When iron monoaluminide (Pm-3m) (in shear on (110) along [001], other stresses relaxed) is calculated with DFT (r2SCAN) (remark: a lower, probably false magnetic state was set aside; run without spin, though a magnetic state lies lower at the highest stress; past the first instability in r2SCAN), the lowest phonon frequency (over a small supercell's wavevectors without the translations, negative if imaginary, at 17.5% shear strain) is -2.44 THz and the lowest phonon frequency (over a small supercell's wavevectors without the translations, negative if imaginary, at 21% shear strain) is -3.68 THz. We ran DFT (r2SCAN) on silicon (P63/mmc) (hexagonal-diamond structure, in shear on (0001) along [1-100], other stresses relaxed) and found that its lowest phonon frequency (over a small supercell's wavevectors without the translations, negative if imaginary, at 24.5% shear strain) is 1.95 THz. We ran DFT (r2SCAN) on tantalum disilicide (P6222) (C40 structure, in tension along [0001], other stresses relaxed) (remark: past the first instability in r2SCAN) and found that its lowest phonon frequency (over a small supercell's wavevectors without the translations, negative if imaginary, at 17.5% tensile strain) is -2.39 THz.